| Formula | Symmetry | System | Theory | Remark | Result |
|---|---|---|---|---|---|
| lead bismuth niobium oxide (Pb2BiNbO6) | Pmm2 | - | revTPSS | doubtful | directional harmonic mean hole mass ⟨1/m_h*⟩⁻¹ 1.491 mₑ |
| AlB2N3 | Cmc21 | at 12 GPa | DFT (PBE) | doubtful | directional harmonic mean hole mass ⟨1/m_h*⟩⁻¹ 1.177 mₑ |
| rhombohedral Ba2BiTaO6 | - | (0001) in-plane biaxial strain of +1.6%, no out-of-plane cell relaxation | DFT (PBEsol) | doubtful | directional harmonic mean hole mass ⟨1/m_h*⟩⁻¹ 0.439 mₑ; strain energy per atom 7.740 meV per atom |
| ordered WS1.75Se0.25 | P3m1 | - | GFN1-xTB (tight binding) | doubtful: it relaxed to a cell whose proportions differ from the given one's by over 8% | directional harmonic mean hole mass ⟨1/m_h*⟩⁻¹ 0.754 mₑ |
| ordered ZnS0.75Se0.25 | Pm | uniaxial strain ε = +0.75% along [001] | DFT (PBEsol) | - | directional harmonic mean hole mass ⟨1/m_h*⟩⁻¹ 0.376 mₑ; strain energy per atom 0.261 meV per atom; uniaxial stress σ (positive in tension) 0.673 GPa |
| lanthanum niobium oxide (LaNbO4) | P-4m2 | - | DFT (PBEsol) | - | directional harmonic mean hole mass ⟨1/m_h*⟩⁻¹ 7.240 mₑ |
| CsH2PO4 | P2_1/m | under +1.12% shear between [001] and [010] | LAK | doubtful | directional harmonic mean hole mass ⟨1/m_h*⟩⁻¹ 5.435 mₑ |
| barium copper oxide (BaCu2O2) | I4_1/amd | (100) plane strained biaxially by -3% | DFT (r2SCAN) | - | directional harmonic mean hole mass ⟨1/m_h*⟩⁻¹ 0.841 mₑ; strain energy per atom 15.59 meV per atom; avg. in-plane stress (+ = tension) -5.137 GPa |
| rubidium bismuth fluoride (RbBiF4) | R-3m | - | DFT-LDA | - | directional harmonic mean hole mass ⟨1/m_h*⟩⁻¹ 2.748 mₑ; arithmetic mean of the Voigt and Reuss shear moduli 24.17 GPa; Young's modulus (Voigt–Reuss–Hill average) 64.17 GPa; elastic stiffness c11 108.3 GPa; elastic stiffness c12 57.02 GPa |
| strontium oxide (SrO2) | I4/mmm | - | DFT-LDA | - | directional harmonic mean hole mass ⟨1/m_h*⟩⁻¹ 2.301 mₑ |
| SnSi5C6 | P3m1 | at a pressure of 4.5 GPa | DFT (r2SCAN) | - | directional harmonic mean hole mass ⟨1/m_h*⟩⁻¹ 0.607 mₑ |
| Zr2SbAs3S12 | Pm | - | r²SCAN+rVV10 | doubtful | directional harmonic mean hole mass ⟨1/m_h*⟩⁻¹ 1.329 mₑ |
| HfSiC2 | R3m | uniaxial strain ε = +1% along [1-100] | DFT (PBEsol) | doubtful | directional harmonic mean hole mass ⟨1/m_h*⟩⁻¹ 1.043 mₑ |
| La2YSc3O9 | P-3m1 | - | vdW-DF-C09 | - | directional harmonic mean hole mass ⟨1/m_h*⟩⁻¹ 1.065 mₑ |
| ordered Mg2Ge0.5Sn0.5O4 | P2/m | - | DFT (r2SCAN) | - | directional harmonic mean hole mass ⟨1/m_h*⟩⁻¹ 1.708 mₑ |
| ordered PbZr0.5Ti0.5O3 | P4mm | uniaxial strain ε = -2% along [110] | SCAN | - | directional harmonic mean hole mass ⟨1/m_h*⟩⁻¹ 0.526 mₑ; strain energy per atom 2.705 meV per atom; uniaxial stress σ (positive in tension) -3.366 GPa |